Simulation summary

formula & theory & remark & r(Mo···O) of the scissile bond in the transition structure [angstrom] & transition-state imaginary-mode wavenumber with immobile slab atoms, sign dropped [cm-1] & transition-state net Bader charge of the adsorbate [e] & ZPE difference between transition state and initial state [eV] \\
\hline
MoO$_2$F* dissociation to MoOF* + O* at the (111) surface of molybdenum & rev-vdW-DF2 & - & 3.43 & 67 & -1.94 & -0.02 \\
bond cleavage in MoO$_2$Br$_2$* yielding MoOBr$_2$* and O* on the Mo/N-terminated (001) facet of β-phase Mo$_2$N & rev-vdW-DF2 & it probably has a faster way to split; further bonds break past the saddle & 3.30 & 87 & -1.75 & -0.03 \\